Simulation summary

HfS (space group I4_1md, No. 109) by r2SCAN -> avg. on-site spring constant k of Hf 230 N/m, avg. on-site spring constant k of S 195 N/m
Al2S3 (space group Cc), at 300 K by r2SCAN -> κ_ph ∥ a 14 W/(m K), LTC along the b-axis 10 W/(m K), LTC along the c-axis 14 W/(m K)
beta-Gd2B4O9 by r2SCAN -> phonon cut-off frequency ν_max 1419 cm-1, zone-center wavenumber ν_LO of the highest longitudinal mode 1419 cm-1, first moment of the normalized phonon density of states 578 cm-1, Debye temperature from the first moment of the phonon density of states 1109 K, largest phonon band gap 41 cm-1, energy of zero-point lattice vibrations 107.5 meV atom⁻¹
BiMgCo3O8 (space group R-3m, No. 166), at a temperature of 300 K by r²SCAN+U -> ω at 50% κ_ph accumulation 80 cm-1, ω at 90% κ_ph accumulation 229 cm-1
YZnAsO (space group P4/nmm) by HSE06 -> high-frequency relative permittivity 8.50, index of refraction (n) 2.92, n_max − n_min 0.440, reflectance R (hν < E_g) 0.239, electronic dipole polarizability 11.7 Å³ per formula unit
NH4BePO4 (space group Pna2_1, No. 33), electrons in the conduction band by HSE06+SOC -> thermoelectric power (TEP) at 900 K with doping of 1e+18 per cubic centimetre -557 μV/K, thermoelectric power (TEP) at 900 K with doping of 1e+19 per cubic centimetre -360 μV/K, thermoelectric power (TEP) at 900 K with doping of 1e+20 per cubic centimetre -175 μV/K
Na2S4O6·2H2O (space group C2) by r2SCAN (remark: without LO-TO splitting) -> maximum zone-center phonon frequency (no LO-TO splitting) 3729 cm-1
TmVO3 (space group Pnma, No. 62) by r²SCAN+U -> vibrational contribution to the free energy at 50 K 65 meV atom⁻¹, vibrational contribution to the free energy at 100 K 64 meV atom⁻¹, vibrational contribution to the free energy at 200 K 55 meV atom⁻¹, vibrational contribution to the free energy at 298 K 39 meV atom⁻¹, vibrational contribution to the free energy at 600 K -47 meV atom⁻¹, vibrational contribution to the free energy at 1000 K -217 meV atom⁻¹
AgAuAl2O4 (space group P-6m2) by r2SCAN -> maximum Pockels coefficient r_max 0.11 pm/V, maximum electro-optic figure of merit n³r 2.14 pm/V, max. EO figure of merit n³r/ε_r (ε_r parallel to the field) 0.18 pm/V
La2Pd2O7 (space group Fd-3m, No. 227) by r2SCAN -> atomic volume 13.2 Å³/atom
Pt2Te (space group P6_3/mmc, No. 194) by r2SCAN -> superconducting pairing gap 0.094 meV, London penetration depth λ_L 38 nm, coherence length 1200 nm, renormalized Sommerfeld coefficient γ_0(1 + λ_ep) 5.1 mJ/(K² mol of formula units), density of states at the Fermi level for both spins 0.49 per eV per atom, plasma frequency 6.2 eV
beta-PtO2, p-type conduction by r²SCAN+SOC (remark: The undoped crystal's own electrons and holes change the coefficient by 10 μV/K or more up to 10¹⁸ per cm³ at 600 K and up to 10²⁰ at 900 K, and the second set's often at heavier doping and lower temperature too. Those values, of which some even have their sign reversed, hang on the gap, and on giving electrons and holes the same relaxation time. r2SCAN usually makes a gap too narrow. HSE06 gives these bands a gap of 2.04 eV) -> thermoelectric power (TEP) at 900 K with doping of 1e+18 per cubic centimetre -75 μV/K, thermoelectric power (TEP) at 900 K with doping of 1e+19 per cubic centimetre 168 μV/K, thermoelectric power (TEP) at 900 K with doping of 1e+20 per cubic centimetre 443 μV/K, thermoelectric power (TEP) at 900 K with doping of 1e+21 per cubic centimetre 265 μV/K
LuBiO3 (space group Pnma), at 600 K by r2SCAN -> phonon frequency below which 50% of the heat is carried for a grain size of 100 nm 66 cm-1, phonon frequency below which 90% of the heat is carried for a grain size of 100 nm 186 cm-1
Ba3HfSn2O9 (space group P-3m1, No. 164) by r2SCAN -> atomic volume 14.2 Å³/atom
HgZnS2 (space group Cm), holes by r²SCAN+SOC (remark: The undoped crystal's own electrons and holes change the coefficient by 10 μV/K or more up to 10¹⁸ per cm³ at 900 K, and the second set's often at heavier doping and lower temperature too. Those values hang on the gap, and on giving electrons and holes the same relaxation time. r2SCAN usually makes a gap too narrow. HSE06 gives these bands a gap of 1.52 eV) -> maximum power factor per unit relaxation time (PF/τ) at 300 K 10 ×10¹⁰ W/(m K² s), maximum power factor per unit relaxation time (PF/τ) at 600 K 32 ×10¹⁰ W/(m K² s), maximum power factor per unit relaxation time (PF/τ) at 900 K 54 ×10¹⁰ W/(m K² s)
YAg2 (space group I4/mmm) by r2SCAN -> ρ(300 K) 11.0 μΩ cm